First-principles data

Compound, Space group, System, Theory, Remark, Result
interstitial O2 molecule in 4:1:1 amorphous In-Ga-Zn oxide (ratio In:Ga:Zn), -, "at a site next to a void, relaxing in charge state 0 to triplet O2 with one O–Zn bond of 2.33 Å and the other O not bonded to any metal", HSE06 (relaxed in HSE06), "a learned potential made the glass; not checked against measurements, and a related check on crystals missed; one site in one model", transition level ε(2−/0) measured down from the CBM 0.40 eV; transition level ε(1−/0) measured down from the CBM 0.33 eV; transition level ε(2−/1−) measured down from the CBM 0.47 eV
clean W(110) vs. amorphous SiO2 with 4.1 OH/nm², -, "initial uptake of Hf(NO3)4 with no inhibitor, P_prec = 10 Pa", transition-state theory on rev-vdW-DF2//r2SCAN+rVV10 (no better than guessing on published processes), "this method missed its lab check on sticking probabilities; first steps on ideal surfaces, not a film's selectivity; one patch of a glass that a learned potential made; the slab has a lower form; this approach missed its lab check on selectivity; uptake on W(110) may be too high", base-10 logarithm of the uptake rate on W(110) relative to SiO2 at 150 °C 4.7; base-10 logarithm of the uptake rate on W(110) relative to SiO2 at 250 °C 5.0; base-10 logarithm of the uptake rate on W(110) relative to SiO2 at 350 °C 5.2
Sr2Pd2Al, "Fdd2, no. 43", "r2SCAN-relaxed structure, c < a < b", PBEsol + Boltzmann transport with a constant mean free path, the same calculation in r2SCAN missed its lab check; the mean Hall coefficient's sign depends on the scattering that is assumed, apparent carrier concentration from the magnitude of the mean Hall coefficient at 295 K 36.6 ×10²² cm⁻³; Hall mobility per nm of mean free path at 295 K 0.0581 cm2/V·s
interstitial C atom at the asymmetric 53° (12 -10 -2 3)/(-4 -6 10 13) GB in hcp Ru, -, "site 104 of 123, sorted from most to least stable with an ML potential, 0.77 solute atoms nm⁻²", r2SCAN + Landauer transport, this method missed its lab check on pure metals' clean boundaries, change in specific resistance relative to the clean grain boundary -0.017 fΩ m²; specific resistance (resistance × area) 0.770 fΩ m²; mean backscattering probability for electrons from the (12 -10 -2 3) grain 51.3 %; mean backscattering probability for electrons from the (-4 -6 10 13) grain 58.6 %; Landauer G/A 0.7139 ×10¹⁵ S/m²
ordered Sc0.125Al0.875N, "Cm, no. 8", "tin replacing aluminum, chemically ordered alloy, 2a site, 4 N neighbors, mean bond length 1.91 Å", DD-RSH-CAM, -, Sn–N nearest-neighbour bond length for charge -3 2.27 angstrom; magnitude of the Sn displacement from its lattice site for defect charge -3 0.40 angstrom
AlN(0001) surface with 3/4 of the topmost Al atoms terminated by NH2 and the remaining 1/4 by NH3, -, "Cl atom (bonded to Zr; accepting an H bond from N; one of 4 alike) of intact adsorbed ZrCl4, at a coverage of 1.00/nm²", r2SCAN+rVV10, the slab has an unscreened polarization field, Cl-Zr bond distance 2.49 angstrom; acceptor···H separation in the H bond accepted from N–H 2.26 angstrom; vertical offset Δz from the highest non-H atom of the pre-adsorption surface 2.6 angstrom
clean RuAl(110), -, "Si atom (bonded to 2 H and 2 N, and to 2 Ru of the surface) of intact adsorbed SiH2(NMe2)2, at a coverage of 1.00/nm²", r2SCAN on r2SCAN+rVV10 geometries, "at best metastable, as a reacted form is lower", "Bader effective charge of silicon in the ground state 2.26 e; final-state partial charge on Si from Bader analysis, including the charge of the core hole 1.52 e; screening electrons gained by the adsorbate with the core hole (Bader count, which overstates charge transfer) 0.90"
the reaction CH3CH2OH* + Cl* → CH3CH2O* + HCl* on W(110), -, -, harmonic transition-state theory on RPBE//rev-vdW-DF2, "a lower path, on which other bonds change too, may exist", "log10 k_fwd (s⁻¹ per site, unit coverages) at 200 °C 2.1; log10 k_fwd (s⁻¹ per site, unit coverages) at 300 °C 4.2; log10 k_fwd (s⁻¹ per site, unit coverages) at 400 °C 5.7; log₁₀(k_−1/s⁻¹), reverse step, per site with θ = 1 for each reacting adsorbate, T = 300 °C 10.6"
gas-phase reaction WF6 + Si(OH)2(OSiH3)2 → W(OSi(OH)(OSiH3)2)F5 + HF, -, second reactant: a molecular model of a geminal silanol; surface modeled: silica, ωB97M-V//ωB97X-D3(BJ), not checked against measurements, ΔrH(298 K) -12.8 kJ/mol; Gibbs free energy change for the reaction at 100 °C and 1 bar 0.1 kJ/mol; Gibbs free energy change for the reaction at 200 °C and 1 bar 4.1 kJ/mol; Gibbs free energy change for the reaction at 300 °C and 1 bar 8.0 kJ/mol; Gibbs free energy change for the reaction at 400 °C and 1 bar 12.0 kJ/mol
an O vacancy in amorphous Ga-Zn oxide (Ga:Zn = 1:1), -, mean over samples, DD-PBE0 + transition-state theory with r2SCAN prefactors, a learned potential made the glass; not checked against measurements, "log10 of the defect diffusion coefficient in cm²/s at 100 °C, with the Fermi level at the CBM and trapping at charge 0 -41.4; log10 of the defect diffusion coefficient in cm²/s at 200 °C, with the Fermi level at the CBM and trapping at charge 0 -32.8; log10 of the defect diffusion coefficient in cm²/s at 300 °C, with the Fermi level at the CBM and trapping at charge 0 -27.1; log10 of the defect diffusion coefficient in cm²/s at 400 °C, with the Fermi level at the CBM and trapping at charge 0 -23.1"
the reaction SiH3Br* → SiH2Br* + H* on Si-terminated Mo3Si(110), -, -, rev-vdW-DF2, it probably has a faster way to split, "breaking Si-H bond distance at the TS 2.32 angstrom; imaginary frequency of the transition state (magnitude, rigid slab) 421 cm⁻¹; net adsorbate charge at the transition state from Bader analysis -0.58 e; ZPE difference between transition state and initial state -0.07 eV"
InP (F-43m) with Bi on 3.12% of the P sites (6.1×10²⁰ cm⁻³), -, "periodic array of neutral dopants, at the undoped r2SCAN+rVV10 lattice, no spin-orbit coupling", TASK on r2SCAN geometries, not checked against measurements, Ev(doped) − Ev(undoped) for the lowest sublevel of the split edge -0.593 eV; spectral weight of the lowest VBM-derived level 11 %; change in energy with doping of the next-to-lowest level arising from valence band edge splitting 0.131 eV; weight of the second-lowest split VBM level in the spectral function 88 %
3C-SiC, "F-43m, no. 216", "cobalt replacing carbon, 1E20 defects/cm3 of charge +1, Co shifted off its lattice site (interstitial-like, adjacent vacancy), no phonon scattering by carriers, single-mode RTA, 300 K", PBEsol (partly with r2SCAN force constants) + T-matrix and Boltzmann transport, "the same calculation in r2SCAN missed its lab check on dopants that give free carriers; the defect's scattering is probably a little low; may not be converged in the phonon mesh; from a small supercell, whose images affect the defect strongly; rough, as a distortion around the defect is nearly unstable", phonon frequency at 50% cumulative lattice thermal conductivity 4.1 THz; mean free path below which phonons carry 50% of the heat 220 nm
Ni(CH2CHCH2)2* ⟶ Ni(CH2CHCH2)(CH2CCH2)* + H* at the Ni-terminated (100) facet of δ-phase Ni2Si (lattice constants b < a < c), -, -, r2SCAN+rVV10//rev-vdW-DF2, the same calculation in rev-vdW-DF2 missed its lab check, "energy barrier for the surface reaction from the adsorbed initial state 0.80 eV; transition-state level on the energy profile, with the gas-phase reactant as zero -2.40 eV"
gaseous GaCl2(OPh)⁺, -, "doublet, cation of: dichloro(phenoxo)gallium", ωB97X-D3(BJ), -, Ga Hirshfeld charge 0.66 e; minimum Hirshfeld charge on a single Cl atom -0.10 e; highest Hirshfeld charge on any Cl atom -0.09 e; Hirshfeld charge on the phenoxo ligand 0.53 e; Hirshfeld spin on Ga 0.01; Hirshfeld spin population on each Cl atom 0.00
bare α-Al2O3(0001), -, "etch step Br2(g) → Br (on 1 Al) + Br (on 1 O) (Br2 breaking its Br-Br bond), 1.37 nm² cell", transition-state theory on HSE06-D3(BJ)//r2SCAN+rVV10, not checked against measurements, common logarithm of the rate in s⁻¹ per empty site for crossing the barrier from the gas at 1 Torr and 600 °C 3.7; log base 10 of the per-second reaction rate constant of the adsorbed species at 25 °C 6.2; log base 10 of the per-second reaction rate constant of the adsorbed species at 250 °C 8.9; log base 10 of the per-second reaction rate constant of the adsorbed species at 600 °C 10.3
polar orthorhombic (Pca21) Hf0.5Zr0.5O2, -, "(101) film, -2% biaxial strain, Hf16Zr16O64 SQS cell, single domain, axis 1 = long axis, axis 3 ∥ P (fluorite reference)", r2SCAN+rVV10, not checked against measurements, "effective thin-film piezoelectric coefficient d33,f (substrate-clamped, along the surface normal) -5.46 pm/V"
"polar o-HfO2 with 6.25% of the cations replaced by Sr, placed by filling adjacent cation planes normal to its b axis in turn, and 3.12% of the O sites vacant for compensation", -, fully relaxed Hf30Sr2O62 supercell, r2SCAN+rVV10, not checked against measurements, a-axis length 5.257 angstrom; unit-cell parameter b 5.026 angstrom; unit-cell edge c 5.093 angstrom
the gas-phase dissociative ionization e⁻ + AlMe2(NHtBu) → AlMe(NHtBu)⁺ + CH3 + 2 e⁻, -, -, ωB97M-V//ωB97X-D3(BJ), not checked against measurements, minimum energy thermochemically required for the reaction at 0 K 9.36 eV
a-In-Ga-O (cation ratio In:Ga = 1:2), -, "In atom (neighbours O at 2.11, 2.15, 2.15 and 2.24 Å; nearest metal Ga at 3.08 Å; 2.11 Å from the defect) with the most spin in its sphere at an O vacancy (charge +1; the missing O was bonded to 1 In and 3 Ga; nearest metals Ga at 2.1 Å, In at 2.1 Å, Ga at 2.2 Å, Ga at 2.4 Å and Ga at 3.2 Å)", DFT-r2SCAN, not checked against measurements; a learned potential made the glass; it may ionize in a larger cell; this method's Ga and In couplings were 30 to 70% too small in two measured radicals; the isotropic part lacks core polarization; this form is never the stable one in HSE06, a_iso(¹¹⁵In) 4195 MHz; smallest-magnitude eigenvalue of the In-115 hyperfine matrix 4125 MHz; principal ¹¹⁵In hyperfine coupling constant of intermediate magnitude 4127 MHz; ¹¹⁵In hyperfine coupling tensor principal component (largest in magnitude) 4333 MHz
substitutional Ru at a site 3.0 Å below the Mo(100) surface, -, -, rev-vdW-DF2, this method missed its lab check on pure metals, E_f(Ru_Mo) with respect to solid Ru and Mo 0.61 eV; ΔE_seg (this site minus the equivalent site at 4.6 Å depth) 0.21 eV
"In-Ga-Zn oxide (amorphous, 5:1:3 metal atomic ratio)", -, "O atom (bonded to 2 In and 1 Ga; 3.73 Å from the defect) at interstitial H (charge -1; as a hydroxyl; nearest metals Zn at 2.6 Å, In at 2.8 Å, In at 2.9 Å, In at 3.1 Å and In at 3.1 Å)", DFT-r2SCAN, "such values missed their lab check; a learned potential made the glass; metals trap two of the electrons, and in HSE06 such forms are almost never as stable as charge +1; includes a lasting rearrangement of the glass", NQCC C_Q for ¹⁷O 4.27 MHz; quadrupolar asymmetry parameter ηQ 0.61
4H-SiC (P63mc) with In on 2.78% of the Si sites (1.3×10²¹ cm⁻³), -, "periodic array of neutral dopants, site beside 4 C (hexagonal), at the undoped r2SCAN lattice, site symmetry 3m, no spin-orbit coupling", TASK on r2SCAN geometries, "not checked against measurements; another form is close in energy, and other methods may prefer it; its carriers are neither clearly free nor bound", magnetic moment per dopant atom 0.78 Bohr magnetons; magnetisation projected onto the In atom 0.07 Bohr magnetons; local magnetic moment on the neighbors of In 0.26 Bohr magnetons
"hydroxylated ZrO2(-111) in the monoclinic phase, with 4.5 bridging OH/nm²", -, "reaction [C5H13O2Si]* + Ru(tmm)(CO)3 → [C5H13O2Si]Ru(tmm)(CO)2* + CO (Ru(tmm)(CO)3 = tricarbonyl(trimethylenemethane)ruthenium) at a full inhibitor layer of trimethoxy(propyl)silane (bound by Si(nPr)(OMe)3 + H* → SiC5H13O2* + CH4O; 2.3 per nm²), less one molecule per cell,, lateral cell area: 1.33 nm²", optB88-vdW//r2SCAN+rVV10, "not checked against measurements; from a constrained structure, not a true saddle", ETS − E(separated reactants) 2.37 eV; surface reaction barrier starting from the adsorbed state 3.60 eV